First-principles data

formula, symmetry, method, remark, result
Zr2Au2AlGa, P-4m2, PBEsol, -, hole mass (harmonic mean over directions) 0.269 m_e; shear modulus (Hill average) 55.02 GPa; Young's modulus (Hill average) 144.6 GPa; energy of mixing from ZrAuGa and ZrAuAl in the F-43m structure -0.117 meV/atom; Poisson's ratio (Hill average) 0.314; longitudinal speed of sound in a polycrystal 4.692 km/s
LaYSc2Cu4O8, No. 12, BEEF-vdW, doubtful, hole mass (harmonic mean over directions) 1.901 m_e
MgGaAlSe2STe, No. 1, r2SCAN, doubtful: two programs disagree under PBEsol, hole mass (harmonic mean over directions) 1.060 m_e
Hf2PtSe4S2, No. 8, rev-vdW-DF2, -, hole mass (harmonic mean over directions) 0.491 m_e; shear modulus (Hill average) 20.50 GPa; Young's modulus (Hill average) 51.35 GPa; highest zone-centre vibration of the computed cell 312.1 cm⁻¹; Poisson's ratio (Hill average) 0.253
Ba2SiSe5, No. 8, MVS, -, hole mass (harmonic mean over directions) 0.817 m_e
InGaNb2O8, P2, OFR2, doubtful, hole mass (harmonic mean over directions) 2.499 m_e
Li5AgI6, No. 157, PBEsol, -, hole mass (harmonic mean over directions) 0.987 m_e; shear modulus (Hill average) 4.80 GPa; Young's modulus (Hill average) 13.20 GPa; highest zone-centre vibration of the computed cell 311.1 cm⁻¹; energy of mixing from AgI and LiI in the P63mc structure 0.743 meV/atom; Poisson's ratio (Hill average) 0.375
Sr3In3Sn2GeH3, No. 146, PBEsol, -, hole mass (harmonic mean over directions) 0.140 m_e; shear modulus (Hill average) 29.30 GPa; Young's modulus (Hill average) 71.32 GPa; highest zone-centre vibration of the computed cell 1098 cm⁻¹; energy of mixing from SrInGeH and SrInSnH in the P3m1 structure 1.322 meV/atom; Poisson's ratio (Hill average) 0.217
Cs2In2As2O, No. 12, LDA, doubtful, hole mass (harmonic mean over directions) 0.491 m_e
LiFeSn2O6, No. 146, SCAN, -, hole mass (harmonic mean over directions) 1.962 m_e; largest spin moment on one atom 4.107 μB
Zn3V2O8, R-3m, PBEsol, -, hole mass (harmonic mean over directions) 1.342 m_e; shear modulus (Hill average) 49.55 GPa; Young's modulus (Hill average) 132.2 GPa; elastic constant C11 192.0 GPa; elastic constant C12 98.18 GPa; elastic constant C13 97.75 GPa
Ba2SI2, No. 12, r2SCAN+D3(BJ), -, hole mass (harmonic mean over directions) 0.846 m_e